Hf2Pd3Pt3 in Pmmm; DFT (r2SCAN); permittivity at 633 nm (ε1): 34; permittivity at 633 nm (ε2): 34
C9H14CuF3O3S in P-1; r2SCAN+rVV10; electron mass (at 15° from c): 5.1 m_e; electron mass (at 8° from [110]): 14 m_e; electron mass (at 27° from the normal to the bc plane): 29 m_e
manganese gallate in C2/m; r2SCAN+U; energy above hull: 97 meV/atom; density: 5.68 g/cm³
Sc3Zn2Al in P4/mmm; DFT (r2SCAN); mean Bader basin volume (Sc): 12.4 Å³; mean Bader basin volume (Zn): 24.3 Å³; mean Bader basin volume (Al): 26.6 Å³
Pt3CuAs8 in R-3; DFT (r2SCAN); energy of formation: -0.39 eV/atom
SrRh2GaSi in P4/nmm; DFT (r2SCAN); elastic constant (C11): 183 GPa; elastic constant (C12): 84.9 GPa; elastic constant (C13): 101 GPa; elastic constant (C33): 170 GPa; elastic constant (C44): 53.3 GPa; elastic constant (C66): 61.2 GPa
Sr3La(CN2)2F5 in Cm; DFT (r2SCAN); elastic constant (C44): 36.3 GPa; elastic constant (C55): 34.8 GPa; elastic constant (C66): 19.2 GPa; elastic constant (C15): 0.6 GPa; elastic constant (C25): 5.8 GPa; elastic constant (C35): 1.3 GPa
Pm6ReO12 in R-3; hybrid DFT (HSE06) (remark: 4f moments left out); sizes of the largest moments within atomic spheres (Re): 0.47 μB
Ca3Ni2Si4 in C2/m; DFT (r2SCAN); elastic constant (C46): -8.2 GPa
LiZr2N3 in Immm; DFT (r2SCAN); distance to the next valence band: 0.05 eV
copper(II) tantalate in Pmmm; r2SCAN+U; magnetisation: 0.055 T
Y2GeTaN5 in Cmc21; DFT (r2SCAN); mean Bader basin volume (Y): 12.3 Å³; mean Bader basin volume (Ge): 8.4 Å³; mean Bader basin volume (Ta): 9.9 Å³; mean Bader basin volume (N): 13.1 Å³
Y3RuAl3Sn2 in P-62m; DFT (r2SCAN); states at the Fermi level: 0.29 per eV per atom
Au(AsF6)2 in P-1; r2SCAN+rVV10; mean Bader basin volume (Au): 18.1 Å³; mean Bader basin volume (As): 5.2 Å³; mean Bader basin volume (F): 13.8 Å³
Eu2SiSe4 in P21/m; hybrid DFT (HSE06); theoretical least direct gap: 1.92 eV
VSi in P213; DFT (r2SCAN); unscreened plasma energy of free electrons: 3.62 eV; lowest plasmon: 20.63 eV; sunlight absorbed by an opaque piece: 45 %; daylight through a 10 nm film: 24 %; mean interband ε2 from 800 to 2500 nm: 34